| Formula | Space group | Case | Method | Average nearest-neighbor distance ⟨d$_{NN}$⟩ [angstrom] | Shortest O–neighbor distance in the first coordination shell [angstrom] | Longest O–X distance (X = first-shell neighbor) [angstrom] |
|---|---|---|---|---|---|---|
| Cs$_2$HgO$_2$ | No. 139 | under biaxial strain of +2% in the (001) plane, other dimensions fixed | DFT (PBE) | 2.366 | 2.004 | 2.004 |